DFT results

## amorphous InGaZnO4, In atom (bonded to 5 O; to 6 O without the defect; 2.50 Å from the defect) at an O vacancy holding two H (charge +2; as one H on metal and a hydroxyl; the missing O was bonded to 1 In, 1 Ga and 1 Zn; nearest metals Zn at 1.9 Å, Ga at 2.0 Å, In at 2.5 Å, Ga at 2.7 Å and Ga at 3.1 Å)
r2SCAN results
remark: such values missed their lab check, which had only other elements; a learned potential made the glass
¹¹⁵In nuclear quadrupole coupling constant (C_Q): 247 MHz
asymmetry parameter η of the electric field gradient tensor: 0.25